Compound	Space group	System	Method	Remark	Result	experimental value
Y3Pd4	R-3	-	r2SCAN	-	density of states within about 0.4 eV of the Fermi level 0.483 states/eV per atom	-
TaN	P-62m	(10-10) surface, 15.1 Å film	PBE	-	work function 3.86 eV	TaN (phase not stated): work function = 4.3 eV (film, approximate, gate metal)
Si3CGe2	P3m1	neutral germanium antisite on the silicon site (next to 4 Ge), cell size N_atoms = 24	GFN1-xTB (tight binding)	-	density of states within about 0.4 eV of the Fermi level 0.118 states/eV per atom	-
InGaS3	R3c	-	rSCAN	-	volume 20.2 Å³/atom	-
Ga5AlAs6	R3	neutral arsenic antisite on the aluminum site, cell size N_atoms = 48	PBE	-	mean outward shift of the defect site's first shell of neighbours 0.128 Å; largest shift of a host atom 0.129 Å	-
PbSi2Ge3	Cm	aluminum incorporated on the silicon sublattice (site 2 of 4), x_Al = 12.5%	PBEsol	-	density of states within about 0.4 eV of the Fermi level 0.146 states/eV per atom	-
In2BrCl	Pm	-	r2SCAN	-	density 4.602 g/cm³; mean distance to the nearest neighbour 2.891 Å; mean distance from Br to its 5 nearest neighbours 3.167 Å; mean distance from Cl to its 5 nearest neighbours 3.159 Å	-
TaNb2CN2	P3m1	chlorine incorporated on the carbon sublattice, 1 in every 4 substituted	PBE	-	lattice constant a 3.006 Å; lattice constant c 8.784 Å; mean distance from the doped site to its 6 nearest neighbours 2.377 Å; change in volume per atom 2.953 %	-
W2HfSnS8	Pmm2	-	PBE+D3(BJ)	-	mean distance from Hf to its 6 nearest neighbours 2.549 Å	-
ordered Hf0.5Zr0.5Se2	-	isolated sheet	PBEsol	-	electron affinity 5.12 eV	-
CdSn2O3	C2/m	(100) slab, 9.1 Å thin film	PBE	-	ionization energy 4.49 eV	-
chalcopyrite silver aluminium selenide	-	(110) slab, 4.2 Å thin film	PBEsol	-	surface energy 0.34 J/m2	-
ZrSi2O6	C222	-	r2SCAN	doubtful: it includes the strain energy of another functional's geometry	energy of formation -3.17 eV/atom	-
ordered In0.5Al0.5N	P3m1	(11-20) slab, 5.0 Å thin film	PBEsol	-	surface energy 1.66 J/m2	-
silver indium diselenide	P4/nmm	(100) slab, 7.8 Å thin film	PBE	-	ionization energy 4.90 eV	-
GeSi2N4	P2_1/m	-	PET-OMat-S+D3(BJ) (machine-learned potential)	-	volume 11.1 Å³/atom	-